DFT results

[r2SCAN+rVV10] Ru 2-atom cluster supported on TiN(111) with a complete NH layer occupying the next layer of N sites, lowest-energy non-flat-lying structure (remark: an idealized termination): d_min(Ru-Ru) in the cluster = 2.17 angstrom, minimum distance to surface N atoms = 2.04 angstrom, net Bader charge of the cluster = 0.20 e, total Hirshfeld spin moment of the cluster = 1.6 Bohr magnetons, cluster/support interaction energy with the isolated cluster kept at its adsorbed geometry (positive for attraction) = 2.79 eV